crystal  space group  functional  average Ni 2p3/2 screening shift [eV]
Li2NiSb  F-43m  r²SCAN  -0.09